Computed values

Crystal, Symmetry, Case, Method, Remark, Result
CuSr₂O₂F₂, I4/mmm, at 300 K, r2SCAN, -, cubic forces at classical thermal displacements percent of harmonic 20; four phonon percent of heat carrying phonons scattering 7; tunnelling percent of conductivity 4
LaSiF₇, P2₁/c, -, r2SCAN, without LO-TO splitting, highest zone-center phonon frequency 841 cm-1
Th6Mg23, Fm-3m, -, r2SCAN, without LO-TO splitting, highest zone-center phonon frequency 322 cm-1
SnHgK₂Se₄, I4̄2m, at 300 K, r2SCAN+rVV10, -, lattice thermal conductivity within one 100 nm grain (a) 0.43 W/(m K); lattice thermal conductivity within one 100 nm grain (b) 0.43 W/(m K); lattice thermal conductivity within one 100 nm grain (c) 1.1 W/(m K)